Calculated properties

| formula | symmetry | system | functional | remark | result |
|---|---|---|---|---|---|
| Mg5Au3 | P63/mcm | - | r2SCAN-L | doubtful | density of states within about 0.4 eV of the Fermi energy 0.325 states/eV per atom |
| RuNi4Si10 | C2/m | Pd substituting for Ni (site 2 of 2), 1 in 12 | DFT (PBEsol) | - | density of states within about 0.4 eV of the Fermi energy 0.266 states/eV per atom |
| HfN2Ti | R-3m | Se_N defect, 1 out of 14 | DFT (PBEsol) | - | density of states within about 0.4 eV of the Fermi energy 0.415 states/eV per atom |
| Al4Pt2TaTi | Pmm2 | C_i× defect, calculated in a cell of 32 atoms | r2SCAN+SOC | - | density of states within about 0.4 eV of the Fermi energy 0.518 states/eV per atom |
| Nb6PdV | I4/mmm | - | HSE06 hybrid DFT | - | density of states within about 0.4 eV of the Fermi energy 0.779 states/eV per atom |
| CMo2Pt | P-3m1 | B_C defect, 1 out of 9 | HSE06 hybrid DFT | - | density of states within about 0.4 eV of the Fermi energy 0.526 states/eV per atom |
| Ba3O6Zr2 | I4/mmm | O_i× defect, calculated in a cell of 33 atoms | DFT (PBEsol) | doubtful: the average over energy may be far from the value at the Fermi level itself, and can even change the other way | density of states within about 0.4 eV of the Fermi energy 0.174 states/eV per atom |
| Hf3Rh2Zr | P4/mmm | Vac_Rh× defect, calculated in a cell of 24 atoms | r2SCAN+SOC | - | density of states within about 0.4 eV of the Fermi energy 0.833 states/eV per atom |
| Ag7Al5Y | C2 | Ag_Al× defect (site 2 of 3), calculated in a cell of 26 atoms | DFT (PBEsol) | - | density of states within about 0.4 eV of the Fermi energy 0.325 states/eV per atom |
| Co6PtRh | P4/mmm | Cu_Pt defect, 1 out of 4 | r2SCAN meta-GGA | - | density of states within about 0.4 eV of the Fermi energy 0.788 states/eV per atom; spin polarisation in the vicinity of the Fermi level -66.70 %; net spin magnetisation per cell 52.18 Bohr magnetons; largest local spin magnetic moment μ_spin 2.092 Bohr magnetons |
| Ni3Ti-type Pt3Ti | - | Y_Ti defect (site 2 of 2), 1 out of 12 | DFT (PBEsol) | - | density of states within about 0.4 eV of the Fermi energy 0.485 states/eV per atom |
| AlC2Zr3 MAX phase | P63/mmc | Ge_C defect, 1 out of 12 | SG4 | - | density of states within about 0.4 eV of the Fermi energy 0.345 states/eV per atom |